Computed values

Nb2Mn3Co [R-3m] by r²SCAN => states at the Fermi level per eV per atom of its element (Nb 4d) 1.12, states at the Fermi level per eV per atom of its element (Mn 3d) 0.77, states at the Fermi level per eV per atom of its element (Co 3d) 0.66
VMnGa2 [P4/mmm] by r²SCAN => states at the Fermi level per eV per atom of its element (V 3d) 1.15, states at the Fermi level per eV per atom of its element (Mn 3d) 0.42, states at the Fermi level per eV per atom of its element (Ga 4s) 0.017, states at the Fermi level per eV per atom of its element (Ga 4p) 0.14
La3Ga3Al2 [Cmcm] by r²SCAN => states at the Fermi level per eV per atom of its element (La 5d) 0.92, states at the Fermi level per eV per atom of its element (La 4f) 0.064, states at the Fermi level per eV per atom of its element (Ga 4s) 0.016, states at the Fermi level per eV per atom of its element (Ga 4p) 0.29, states at the Fermi level per eV per atom of its element (Al 3p) 0.28
La3GaGe [Pmmn] by r²SCAN => states at the Fermi level per eV per atom of its element (La 5d) 0.78, states at the Fermi level per eV per atom of its element (La 4f) 0.082, states at the Fermi level per eV per atom of its element (Ga 4s) 0.020, states at the Fermi level per eV per atom of its element (Ga 4p) 0.28, states at the Fermi level per eV per atom of its element (Ge 4s) 0.019, states at the Fermi level per eV per atom of its element (Ge 4p) 0.15
Au4BiSb3 [Pm-3m] by r²SCAN => states at the Fermi level per eV per atom of its element (Au 5d) 0.13, states at the Fermi level per eV per atom of its element (Bi 6s) 0.019, states at the Fermi level per eV per atom of its element (Bi 6p) 0.75, states at the Fermi level per eV per atom of its element (Sb 5s) 0.038, states at the Fermi level per eV per atom of its element (Sb 5p) 0.68
VCrP4 [Cm] by r²SCAN => states at the Fermi level per eV per atom of its element (V 3d) 0.33, states at the Fermi level per eV per atom of its element (Cr 3d) 0.35, states at the Fermi level per eV per atom of its element (P 3p) 0.031
K3Au2 [Immm] by r²SCAN => states at the Fermi level per eV per atom of its element (Au 5d) 0.014
Ta6NbAl [Pm-3] by r²SCAN => states at the Fermi level per eV per atom of its element (Ta 5d) 0.75, states at the Fermi level per eV per atom of its element (Nb 4d) 0.71, states at the Fermi level per eV per atom of its element (Al 3p) 0.12
Y2ZrIr2In3 [Amm2] by r²SCAN => states at the Fermi level per eV per atom of its element (Y 4d) 0.48, states at the Fermi level per eV per atom of its element (Zr 4d) 0.60, states at the Fermi level per eV per atom of its element (Ir 5d) 0.43, states at the Fermi level per eV per atom of its element (In 5s) 0.041, states at the Fermi level per eV per atom of its element (In 5p) 0.46
CuIn2SbO6 [R3] by r²SCAN => states at the Fermi level per eV per atom of its element (Cu 3d) 1.09, states at the Fermi level per eV per atom of its element (In 5s) 0.005, states at the Fermi level per eV per atom of its element (In 5p) 0.003, states at the Fermi level per eV per atom of its element (Sb 5s) 0.002, states at the Fermi level per eV per atom of its element (Sb 5p) 0.002, states at the Fermi level per eV per atom of its element (O 2p) 0.027
HfAuSi [Pnma] by r²SCAN => states at the Fermi level per eV per atom of its element (Hf 5d) 0.79, states at the Fermi level per eV per atom of its element (Au 5d) 0.11, states at the Fermi level per eV per atom of its element (Si 3p) 0.11
Ti5Al2Sb [I4/mcm] by r²SCAN => states at the Fermi level per eV per atom of its element (Ti 3d) 1.17, states at the Fermi level per eV per atom of its element (Al 3p) 0.23, states at the Fermi level per eV per atom of its element (Sb 5s) 0.006, states at the Fermi level per eV per atom of its element (Sb 5p) 0.058